compound & symmetry & theory & result \\
\hline
trigonal Ru2IrO6 & No. 164 & MACE-MPA-0 (machine-learned potential) & VRH shear modulus G 119.0 GPa; Young's modulus (Voigt–Reuss–Hill average) 316.9 GPa; elastic modulus C11 460.7 GPa; elastic modulus C12 218.9 GPa; elastic modulus C13 260.3 GPa; elastic modulus C33 433.1 GPa \\
orthorhombic LiGe2As3 & No. 44 & PET-OMat-S (machine-learned potential) & VRH shear modulus G 22.00 GPa; Young's modulus (Voigt–Reuss–Hill average) 56.14 GPa; Poisson's ratio (Voigt–Reuss–Hill average) 0.276; aggregate compressional wave velocity VP 4.035 km s⁻¹; aggregate shear-wave velocity VS 2.244 km s⁻¹; Debye temperature from elastic wave velocities 258.4 K \\